Simulation summary

PBE+U gives trigonal silver lead iron fluoride (AgPbFeF6) [P-31c] a ΔE_f of -2.36 eV per atom.
PET-OMat-S (machine-learned potential) predicts that Mo6AgS8 [R-3] has a ΔE_f of -0.66 eV per atom.